* Cd5HgS2Se4 in P3m1: Stillinger-Weber (force field) bulk modulus K 56 GPa
* ordered In0.5Al0.5P in P3m1: GFN1-xTB (tight binding) bulk modulus K 69 GPa